HSE06 hybrid DFT run on a Ga dangling bond (backed by three N) with added O near the interface of Si3N4 on the polar faces of GaN, 0.6 Å into the GaN from interface 1, the Ga face, (0001), of GaN against Si3N4 (remark: one site in one model; a metastable level; the glass itself may hold the carrier; a lower structure may be missing; the passivant also bonds to other atoms; the defect moves or rebonds away from this site; this method missed its lab check) finished: Fermi level position above the GaN VBM where the stable charge state changes between 0 and -1 = 0.48 eV